According to DFT-PBEsol, Mo_Cr (4-fold site) in MgCr5Se8 [I-4m2, tetragonal] (1 in 10) has a total spin moment per cell of 31.98 Bohr magnetons and a maximum atom-resolved spin moment of 3.600 Bohr magnetons.
According to r2SCAN+D3(BJ), O_i^{0} in ZnNbF6 [P312, trigonal] (24-atom cell) has a DOS within ~0.4 eV of E_F of 0.548 states/eV per atom.
At the DFT (r2SCAN) level, Hg substituting for In (site 6 of 7) in In7AlPSb7 [Pm] (7.14% Hg) shows a DOS within ~0.4 eV of E_F of 0.372 states/eV per atom.
At the DFT-PBEsol level, Ta3Nb5N8 [P-6m2, hexagonal] shows a DOS within ~0.4 eV of E_F of 0.202 states/eV per atom, a shear modulus (VRH average) of 215.9 GPa, a Young's modulus E in the Hill approximation of 537.2 GPa, an elastic stiffness constant C11 of 636.6 GPa, an elastic stiffness constant C12 of 233.7 GPa and an elastic stiffness constant C13 of 186.5 GPa.
According to PET-OMat-S (machine-learned potential), Pd_Al in Ti3AlC [R-3m, rhombohedral] (1 in 7) has a ΔE_sub of 0.16 eV.
At the DFT (r2SCAN) level, Zn_Cu in CuHg2GaTe4 [I-4, tetragonal] (1 in 5) (remark: doubtful) shows a ΔE_sub of -0.22 eV.
According to DFT (r2SCAN), In substituting for Ge (next to 4 Ge) in Ge3Si [Pmm2] (1 in 24) has a computed energy separation between the highest filled and lowest empty states of 0.000 eV.
At the DFT (r2SCAN) level, Cu2BSe3 [Cmc21, orthorhombic] shows a DOS within ~0.4 eV of E_F of 0.532 states/eV per atom.
At the DFT (LDA) level, CsLiHgF6(11-20) [P312, trigonal] (5.5 Å film) (remark: doubtful: it includes the strain energy of another functional's geometry) shows a surface formation energy of 0.33 J/m2.
At the hybrid DFT (HSE06) level, V_Ag^{0} (5-fold site) in LaAg2Al2 [P4/nmm, tetragonal] (40-atom cell, from the pure elements) (remark: doubtful: it includes the strain energy of another functional's geometry) shows an energy of formation of 0.86 eV.
According to r2SCAN+rVV10, Sn_Sb in Y8GaSb3Te4 [R-3m, rhombohedral] (1 in 6) has a DOS within ~0.4 eV of E_F of 0.269 states/eV per atom.
At the DFT (r2SCAN) level, TlCdSbBr6(11-20) [P312, trigonal] (14.3 Å film) shows a computed band-gap energy of 3.14 eV.